Calculated properties

Task: estimate the r2SCAN+rVV10 result for a-Ag–Sb–Se (7 at.% Ag, 25 at.% Sb and 68 at.% Se) (remark: a learned potential made the glass).
Answer: mass density ρ_m 5.293 g/cm3, elastic modulus 21.8 GPa, mean nearest-neighbour bond distance 2.614 Å and formation energy -0.0892 eV per atom

Task: estimate the r2SCAN+rVV10 result for amorphous silicon zirconium oxynitride (Si0.9Zr0.1O0.138N1.241) (remark: a learned potential made the glass).
Answer: mass density ρ_m 3.304 g/cm3, elastic modulus 219 GPa, ⟨CN_cation⟩ 4.18, mean nearest-neighbour bond distance 1.792 Å and formation energy -1.28 eV per atom

Task: estimate the r2SCAN+rVV10 result for a-HfLuOx (Hf:Lu = 87:13) (remark: a learned potential made the glass).
Answer: mass density ρ_m 9.516 g/cm3, elastic modulus 145 GPa, ⟨CN_cation⟩ 6.44, mean nearest-neighbour bond distance 2.126 Å and formation energy -3.74 eV per atom

Q: What does r2SCAN+rVV10 give for a-Ti0.51Pb0.4Nb0.09Ox (remark: a learned potential made the glass)?
A: The mass density ρ_m is 6.080 g/cm3, the elastic modulus is 59.7 GPa, the ⟨CN_cation⟩ is 5.61, the mean nearest-neighbour bond distance is 2.193 Å and the formation energy is -2.66 eV per atom.

Q: What does r²SCAN give for amorphous Fe–P alloy (85 at.% Fe and 15 at.% P) (remark: a learned potential made the glass)?
A: The mass density ρ_m is 7.233 g/cm3, the average atomic coordination is 12.4, the mean nearest-neighbour bond distance is 2.570 Å and the formation energy is -0.0556 eV per atom.

Task: estimate the r2SCAN+rVV10 result for amorphous Si66Al24Ca10 oxynitride with 35% N (remark: a learned potential made the glass).
Answer: mass density ρ_m 2.767 g/cm3, elastic modulus 127 GPa, ⟨CN_cation⟩ 4.30, mean nearest-neighbour bond distance 1.830 Å and formation energy -2.34 eV per atom

Q: What does a learned potential give for a-Si0.54Al0.24Ta0.22Ox?
A: The ρ_mass is 3.400 g/cm3, the atomic density is 65.60 atoms/nm³ and the ⟨CN_cation⟩ is 4.263.

Task: estimate the r2SCAN+rVV10 result for a-Zr0.5Pb0.3Ti0.2Ox (remark: a learned potential made the glass).
Answer: mass density ρ_m 6.064 g/cm3, elastic modulus 77.2 GPa, ⟨CN_cation⟩ 5.77, mean nearest-neighbour bond distance 2.187 Å and formation energy -3.03 eV per atom